- ZnS (zinc sulphide) [P6_3mc], -0.5% uniaxial deformation along [1-100]: hybrid DFT (HSE06) calculated band gap 3.28 eV [measured: unstrained ZnS (sphalerite, F-43m): band gap = 3.67 eV]
- V5RhSi2 [P-4m2]: hybrid DFT (HSE06) calculated band gap 0.00 eV
- Pb5SnTe6 [C2/m], (100)-plane biaxial strain: +1.5%: r2SCAN+rVV10 calculated band gap 0.62 eV
- SiC (silicon carbide) [Cmmm], pressurized to 4 GPa: HSE06+D3(BJ) calculated band gap 0.00 eV [measured: SiC (phase not stated) at ambient pressure: band gap = 3.26 eV]
- W2Mo2Se7S [P1]: HLE17 calculated band gap 1.04 eV
- delafossite silver gallium oxide [R-3m], -2% uniaxial deformation along [0001]: B3LYP calculated band gap 2.56 eV [measured: unstrained AgGaO2 (α, delafossite, R-3m): band gap = 2.38 eV]
- orthorhombic tin monosulfide [Pnma], (100)-plane biaxial strain: +2%: GW (G0W0 from HSE06) (remark: doubtful: the result may owe much to the strain of another method's geometry) calculated band gap 1.74 eV [measured: unstrained SnS (orthorhombic, Pnma): band gap = 1.08 eV (single crystal, 300 K, indirect, optical absorption)]
- V4WRu [P4/mmm]: hybrid DFT (HSE06) calculated band gap 0.00 eV
- Ga4AlP5 [Imm2]: hybrid DFT (HSE06) calculated band gap 2.30 eV
- NiPTe [P3m1]: hybrid DFT (HSE06) calculated band gap 0.00 eV
- Pt2ZnGa2 [P-3m1]: optB88-vdW calculated band gap 0.00 eV
- TaNS [C2/m]: DD-RSH-CAM calculated band gap 2.25 eV